DFT results

compound	system	method	remark	reaction barrier with respect to the adsorbed initial state [eV]	transition state energy ETS referenced to the non-interacting reactants [eV]	reverse activation barrier Ea,r with respect to the adsorbed products [eV]
α-cristobalite SiO2(101) with 4.9 single silanols per nm²	reaction O-BEt2* + NH3 → O-BEt(NH2)* + C2H6 (co-reactant's ligand exchange; following O-H* + BEt3 → O-BEt2* + C2H6; the grafted B is bonded to one O of the surface), 1.63 nm² cell	HSE06-D3(BJ)//r2SCAN+rVV10 with a ωB97M-V cluster correction	r2SCAN+rVV10 missed its lab check on barriers	1.65	0.80	1.96